DFT results

* monoclinic As4Mn2TiV in P2/m: r2SCAN meta-GGA saturation magnetization 0.81 T, degree of spin polarisation at the Fermi energy 21 %
* tetragonal Al2Ba2H11Na in I4/mmm: r2SCAN shifted to the HSE06 gap optical absorption edge at 1 μm⁻¹ (direct transitions only) 3.89 eV, calculated optical absorption onset relative to Eg 0.39 eV, optical absorption edge at 10 μm⁻¹ (direct transitions only) 4.86 eV, direct contribution to the absorption coefficient at 589 nm 0.00 per μm, ideal PCE at 0.5 μm absorber thickness (direct transitions only) 0.1 %
* trigonal CeMnO8P2 in P-3m1: r2SCAN+U on-site magnetic moment m_Ce 0.15 μ_B, on-site magnetic moment m_Mn 4.22 μ_B
* trigonal Cl6CrGeTl in P312: r2SCAN + spin-orbit coupling magnetic anisotropy constant K 0.0047 MJ/m³, magnetic anisotropy ΔE 0.0074 meV per magnetic atom